Simulation summary

Formula  Space group  Method  Remark  E_f [eV atom⁻¹]  experiment
K2AuCl3  P-3m1  PBE+D3  -  -1.3  -
GaB7N4As4  Pmm2  PET-OMat-S (machine-learned potential)  doubtful: it includes the strain energy of another functional's geometry  0.0  -
La4B2N5  C2/m  PBE  -  -1.3  -
SnGe  P63/mmc  LAK  doubtful: it includes the strain energy of another functional's geometry  0.5  -
Pb5C4Ge  R3m  PW91  doubtful: it includes the strain energy of another functional's geometry  1.3  -
NbHfN2  P-6m2  PBE  -  -1.6  -
ZrSi5C6  P3m1  PBE  -  -0.1  -
Ga2AlPAs2  I-4m2  PBE  -  -0.4  -
ZrTiPb2O6  P4/mmm  rVV10  doubtful: it includes the strain energy of another functional's geometry  -2.6  -
CaBe2Ge2-type Ni2ThP2  -  PBEsol  -  -1.1  -
RuNi3Si8  C2/m  PBEsol  -  -0.5  -
AgLiNb2O6  R3  PBE  -  -2.2  -
Sc3CoBC3  Cm  r2SCAN  doubtful: it includes the strain energy of another functional's geometry  -0.5  -
TaHfC2  P4/mmm  LDA  -  -0.9  -
AgNaCl2  P4/mmm  revPBE  -  -1.1  -
TaGeSi  P3212  PET-OMat-S (machine-learned potential)  -  -0.3  -
Bi2TiFeO6  Amm2  revTPSS  doubtful: it includes the strain energy of another functional's geometry  -1.6  -
NiTi2Si6  I4/mmm  LAK  doubtful: it includes the strain energy of another functional's geometry  -0.2  -
Ni4Co3Si4  P3m1  PBEsol  -  -0.5  -
Sn2Pd2Cu3Ag  R3m  PBEsol  -  -0.2  -
AlCoTm  Amm2  PBE  -  -0.4  -
YP  Fm-3m  PET-MAD-S 1.6 (machine-learned potential)  -  -1.9  formation enthalpy = -73.7 kcal/mol (NaCl type)
Ge3Si3N8  R-3m  PBE+D2  doubtful: it includes the strain energy of another functional's geometry  -0.5  -
Ni4FePt3  I4/mmm  PBEsol  -  -0.1  -